rev-vdW-DF2 gives Mo((CH3)3CN)2(N(CH3)2)2 adsorbed on Si-terminated tetragonal MoSi2(112) precovered with 4.8 H per nm² (1.65 nm² cell) a d(Mo_ads–Si_surf), shortest of 2.83 Å, a nearest-neighbor distance from adsorbate Mo to surface Mo of 3.07 Å, a d(N_ads–Si_surf), shortest of 1.76 Å, a longest intra-adsorbate C-C bond length of 1.54 Å, a length of the longest Mo-N bond within the adsorbed species of 2.47 Å and a length of the longest C-N bond within the adsorbed species of 1.50 Å. rev-vdW-DF2 predicts that MoOCl adsorbed on the Si-terminated Mo3Si(110) surface precovered with 14.8 Si atoms/nm² (1.35 nm² cell) (remark: an adsorbed state may be short-lived; the layer has a lower arrangement that the search missed) has a d(Mo_ads–Si_surf), shortest of 2.44 Å, a nearest-neighbor distance from adsorbate Mo to surface Mo of 3.25 Å, a d(O_ads–Si_surf), shortest of 1.62 Å, an intramolecular Mo–Cl bond length of the adsorbed species of 2.34 Å and an intramolecular Mo–O bond length of the adsorbed species of 2.13 Å.